DFT results

At the PET-MAD-S 1.6 (machine-learned potential) level, Pt1 Rh1 (space group P4/nmm) shows an enthalpy of formation of 0.0 eV per atom.
At the LDA level, Cu5Sn (space group R32) shows an enthalpy of formation of 0.0 eV per atom.
At the r2SCAN level, Ge2 Si3 Sn1 (space group Cm) shows an enthalpy of formation of 0.1 eV per atom.
At the WC level, Ga2 Nb1 Ta2 (space group P4/mbm) (remark: doubtful: it includes the strain energy of another functional's geometry) shows an enthalpy of formation of -0.3 eV per atom.
At the PET-MAD-S 1.6 (machine-learned potential) level, Al11 Cu5 (space group P4mm) shows an enthalpy of formation of -0.1 eV per atom.
According to optB88-vdW, YZrHCl (space group R3m) (remark: doubtful: it includes the strain energy of another functional's geometry) has an enthalpy of formation of -0.9 eV per atom.
According to PBEsol, Pb4 Sn1 Te5 (space group Immm) has an enthalpy of formation of -0.4 eV per atom.
At the PBEsol level, Cs4 S1 Se4 Te1 (space group Cm) shows an enthalpy of formation of -0.8 eV per atom.
At the SevenNet-l3i5 (machine-learned potential) level, Sr2SnPbH12 (space group R-3) shows an enthalpy of formation of 0.1 eV per atom.
At the LDA level, SrPdSb (space group P63/mmc) (remark: doubtful: it includes the strain energy of another functional's geometry) shows an enthalpy of formation of -0.9 eV per atom.
According to PBEsol, Ga2 Zr1 (space group Cmmm) has an enthalpy of formation of -0.6 eV per atom.
According to r2SCAN, Np4AsP3 (space group Im-3m) has an enthalpy of formation of -1.1 eV per atom.
At the LAK level, Sn2GeSi4C3 (space group Cm) (remark: doubtful: it includes the strain energy of another functional's geometry) shows an enthalpy of formation of 0.4 eV per atom.
According to PBEsol, Sc4HfN4 (space group R-3m) has an enthalpy of formation of -1.9 eV per atom.
According to r²SCAN+D3(BJ)+SOC, NaCd4P3 (space group R-3m) (remark: doubtful: it includes the strain energy of another functional's geometry) has an enthalpy of formation of -0.3 eV per atom.
According to PBEsol, Be6 Mn8 O24 S1 Se1 Si6 (space group P23) (remark: not the ground state) has an enthalpy of formation of -2.2 eV per atom.